First-principles data

We ran r2SCAN + T-matrix and Boltzmann transport on Mn on the C site in 3C-SiC (charge +1, 2 unpaired electrons, Mn relaxed off the site, like an interstitial beside a vacancy, no free-carrier scattering, 1e20 defects/cm³) (remark: this method missed its lab check on dopants that give free carriers; the defect's scattering is probably a little low; leaves out scattering by the defect's spin or reorientation; may not be converged in the phonon mesh) and found that its phononic thermal conductivity kph at 200 K is 287 W/m-K, its phononic thermal conductivity kph at 400 K is 156 W/m-K and its phononic thermal conductivity kph at 600 K is 112 W/m-K.